DFT results

r²SCAN gives a Si vacancy with added 3 H near the interface of SiO2 on Si(001) (model 3) (distance from interface 1 into the Si: 3.4 Å) (remark: one site in one model; a nearby site is lower; a lower state of another sort isn't counted; includes a wider rearrangement of the stack; not checked against measurements) a binding energy of 3 H relative to free atoms (positive = bound), in charge state 0 before and after of 8.94 eV, a binding energy (positive if bound) relative to 3 free H atoms (Fermi level at the VBM of Si) of 8.94 eV and a binding energy (positive if bound) relative to 3 free H atoms (Fermi level at mid-gap of Si) of 8.94 eV.
HSE06 predicts that missing In atom with 3 H atoms added, near the boundary of amorphous HfO2 on amorphous In3GaZn2O8 (depth in a-In3GaZn2O8 = 3.2 Å, relative to interface 1) (remark: one site in one model; includes a wider rearrangement of the stack; a broken-symmetry spin state; not checked against measurements) has a binding energy of 3 H relative to free atoms (positive = bound), in charge state +2 before and after of 13.31 eV and a total detachment energy of 3 H to free atoms, Fermi level at the valence band edge of amorphous In3GaZn2O8 of 13.31 eV.
r²SCAN gives a Ga vacancy with added 3 H near the interface of amorphous SiO2 on amorphous InGaZnO4 (model 2) (depth in a-InGaZnO4 = 2.4 Å, relative to interface 1) (remark: one site in one model; includes a wider rearrangement of the stack; not checked against measurements) a binding energy of 3 H relative to free atoms (positive = bound), in charge state +1 before and after of 11.56 eV and a binding energy of 3 H relative to free atoms (positive = bound), with the Fermi level at midgap of amorphous InGaZnO4 of 13.07 eV.